According to DFT-PBEsol, the band of the O-H stretch of weakly hydrogen-bonded OH bonded to Ga and Si (one mode per cell) at the reacting site after the step O-SiMe3* + GaMe3 → O-GaMe2* + SiMe4 (earlier: SiMe3(NMe2) binds at O-H and loses NMe2 as HNMe2) on hydroxylated α-cristobalite SiO₂(101) (single silanols, 4.9 OH/nm²) (simulation cell of 1.6 nm²) (remark: not checked against measurements; the product may have lower forms; rough, from few k-points) has an infrared intensity (per cell, summed over both in-plane directions) of 1700 km/mol.